Simulation summary

Ba3Zn in P4/mmm, #123; PET-MAD-S 1.6 (machine-learned potential); highest zone-centre vibration of the computed cell: 97.40 cm⁻¹
Cs2OsO2F4 in C2/m, #12; r2SCAN; highest zone-centre vibration of the computed cell: 948.2 cm⁻¹
rock-salt BaO in Fm-3m; r2SCAN; highest zone-centre vibration of the computed cell: 189.1 cm⁻¹
Sn3CSi6 in Cm, #8; r2SCAN; highest zone-centre vibration of the computed cell: 706.6 cm⁻¹